First-principles data

GGA-PBEsol gives rhombohedral SnAuPd in No. 160 a density of states within about 0.2 eV of the Fermi level of 0.399 states/eV per atom and a mean Fermi velocity of 8.903 10⁵ m/s.

r2SCAN+rVV10 gives Zr4SnSe6Te4 in P3m1 a density of 5.773 g/cm³, a mean distance to the nearest neighbour of 2.758 Å, a lattice constant a of 3.886 Å, a lattice constant c of 32.29 Å and a mean distance from the Zr site to its 6 nearest neighbours of 2.779 Å.